compound	symmetry	system	method	remark	result
CH₃N(CH₃)CH₂CN(CH₃)CH₃* dissociation into CH₃N(CH₃)CCH₂* and N(CH₃)₂* on the Al/Ni-terminated NiAl(110) surface	-	-	r2SCAN+rVV10//rev-vdW-DF2	the same calculation in rev-vdW-DF2 missed its lab check	activation energy from the adsorbed reactant 0.75 eV
Sr-site-substituted SrTiO₃ in the perovskite structure (3 Ba per 4 f.u.)	-	lowest arrangement found, (001) film at +3% biaxial strain, space group Pmm2	DD-PBE0 on r2SCAN+rVV10 geometries	not checked against measurements; for one orientation of the dopants	calculated energy gap 4.0 eV
Ti₂Rh	I4/mmm	-	LAK	not checked against measurements	total Fermi surface area, summed over both spins 19.9 Å⁻²; Fermi velocity averaged over the Fermi surface 4.98 ×10⁵ m/s; N(EF) 0.378 states/(eV atom)
180° DW on (101̄0) in wurtzite-type GaN	-	zigzag inversion domain boundary of IDB* type, (0001) biaxial strain of +1%	r2SCAN+rVV10	-	mean bond distance around Ga atoms in the domain interior 1.954 Å; ⟨d(Ga)⟩ at the DW 1.949 Å; ⟨d(Ga)⟩, saddle point of wall motion 1.941 Å
one N atom replacing one O atom in a-InGaZnO₄	-	at an O site originally bonded to Ga at 1.88 Å, Zn at 2.06 Å, Ga at 2.15 Å, In at 2.18 Å	hybrid DFT (HSE06)	a learned potential made the glass; not checked against measurements, and a related check on crystals missed; a single hole may be bound too weakly; one site in one model; may include the glass's own relaxation	(0/-) defect level below the bottom of the conduction band 1.00 eV; (0/-) defect level above the top of the valence band 1.35 eV
reaction Rh(acac)(cod)* → Rh(cod)* + acac* on Rh(111) precovered with 10.2 H per nm²	-	1.57 nm² cell, acac: acetylacetonate, cod: 1,5-cyclooctadiene	RPBE//rev-vdW-DF2	DFT didn't follow the whole path; the clean surface's value is doubtful	ΔETS relative to the clean surface (gas-phase reference for both) 0.67 eV
zinc-blende silicon carbide	-	chlorine interstitial migration, path: the lowest for long-range travel, charge +1	DFT (PBEsol)	a rival form or path lies close; not checked against measurements	lowest eigenvalue of the saddle-point elastic dipole tensor relative to the orientation-averaged ground state (positive for lattice expansion) -10.6 eV; intermediate principal value of the saddle-point elastic dipole tensor relative to the orientation-averaged ground state (positive = expansive) 5.4 eV; ΔP_max, largest principal elastic dipole of the transition state after subtracting the orientation-averaged ground-state dipole (positive for dilatation of the crystal) 10.0 eV
Cu	Fm-3m	Mn-N pair (Mn on Cu's site and interstitial N), 108-site supercell, 4.05 Å apart, sharing 1 host neighbour, N beside 6 Cu	DFT (r2SCAN)	-	closest N-Cu contact 1.91 Å